[Ziman's formula (on r2SCAN's electron-phonon coupling, with PBEsol's spin-orbit correction)] Ca3TlN in Pm-3m: temperature coefficient of the phonon-limited resistivity at 300 K (r2SCAN, with any spin-orbit correction) = 0.359 % per K
[Ziman's formula (on r2SCAN's electron-phonon coupling, with PBEsol's spin-orbit correction)] LaPtGa3 in I4mm: temperature coefficient of the phonon-limited resistivity at 300 K (r2SCAN, with any spin-orbit correction) = 0.350 % per K
[Ziman's formula (on r2SCAN's electron-phonon coupling, with PBEsol's spin-orbit correction)] YHf2N2 in Immm: temperature coefficient of the phonon-limited resistivity at 300 K (r2SCAN, with any spin-orbit correction) = 0.417 % per K
[Ziman's formula (on r2SCAN's electron-phonon coupling, with PBEsol's spin-orbit correction)] Ta3NbSe2 in P4mm: temperature coefficient of the phonon-limited resistivity at 300 K (r2SCAN, with any spin-orbit correction) = 0.354 % per K
[Ziman's formula (on r2SCAN's electron-phonon coupling, with PBEsol's spin-orbit correction)] Os2Al3 in I4/mmm: temperature coefficient of the phonon-limited resistivity at 300 K (r2SCAN, with any spin-orbit correction) = 0.383 % per K
[Ziman's formula (on r2SCAN's electron-phonon coupling, with PBEsol's spin-orbit correction)] ThSbTe in P4/nmm: temperature coefficient of the phonon-limited resistivity at 300 K (r2SCAN, with any spin-orbit correction) = 0.345 % per K
[Ziman's formula (on r2SCAN's electron-phonon coupling, with PBEsol's spin-orbit correction)] Pt7Sb in Fm-3m: temperature coefficient of the phonon-limited resistivity at 300 K (r2SCAN, with any spin-orbit correction) = 0.342 % per K
[Ziman's formula (on r2SCAN's electron-phonon coupling, with PBEsol's spin-orbit correction)] In2SbTe in P4/mmm: temperature coefficient of the phonon-limited resistivity at 300 K (r2SCAN, with any spin-orbit correction) = 0.342 % per K
[Ziman's formula (on r2SCAN's electron-phonon coupling, with PBEsol's spin-orbit correction)] NiAs-type ScTe, spin-orbit: if heavy: temperature coefficient of the phonon-limited resistivity at 300 K (r2SCAN, with any spin-orbit correction) = 0.359 % per K
[Ziman's formula (on r2SCAN's electron-phonon coupling, with PBEsol's spin-orbit correction)] YPtIn4 in Cmcm: temperature coefficient of the phonon-limited resistivity at 300 K (r2SCAN, with any spin-orbit correction) = 0.343 % per K
[Ziman's formula (on r2SCAN's electron-phonon coupling, with PBEsol's spin-orbit correction)] B2 MgHg: temperature coefficient of the phonon-limited resistivity at 300 K (r2SCAN, with any spin-orbit correction) = 0.341 % per K
[Ziman's formula (on r2SCAN's electron-phonon coupling, with PBEsol's spin-orbit correction)] Hf3ZrN4 in P63/mmc: temperature coefficient of the phonon-limited resistivity at 300 K (r2SCAN, with any spin-orbit correction) = 0.406 % per K
[Ziman's formula (on r2SCAN's electron-phonon coupling, with PBEsol's spin-orbit correction)] Th3Cd2C in Cmmm: temperature coefficient of the phonon-limited resistivity at 300 K (r2SCAN, with any spin-orbit correction) = 0.353 % per K
[Ziman's formula (on r2SCAN's electron-phonon coupling, with PBEsol's spin-orbit correction)] HfRe in Pm-3m: temperature coefficient of the phonon-limited resistivity at 300 K (r2SCAN, with any spin-orbit correction) = 0.355 % per K
[Ziman's formula (on r2SCAN's electron-phonon coupling, with PBEsol's spin-orbit correction)] BiSc3Te2 in P63/mmc, spin-orbit: if heavy: temperature coefficient of the phonon-limited resistivity at 300 K (r2SCAN, with any spin-orbit correction) = 0.364 % per K
[Ziman's formula (on r2SCAN's electron-phonon coupling, with PBEsol's spin-orbit correction)] ScGa2Te4 in R-3m: temperature coefficient of the phonon-limited resistivity at 300 K (r2SCAN, with any spin-orbit correction) = 0.344 % per K
[Ziman's formula (on r2SCAN's electron-phonon coupling, with PBEsol's spin-orbit correction)] PtAs in P-3m1: temperature coefficient of the phonon-limited resistivity at 300 K (r2SCAN, with any spin-orbit correction) = 0.357 % per K
[Ziman's formula (on r2SCAN's electron-phonon coupling, with PBEsol's spin-orbit correction)] CsIr2P2 in I4/mmm: temperature coefficient of the phonon-limited resistivity at 300 K (r2SCAN, with any spin-orbit correction) = 0.386 % per K
[Ziman's formula (on r2SCAN's electron-phonon coupling, with PBEsol's spin-orbit correction)] Sc2Hf3N4 in P-3m1: temperature coefficient of the phonon-limited resistivity at 300 K (r2SCAN, with any spin-orbit correction) = 0.417 % per K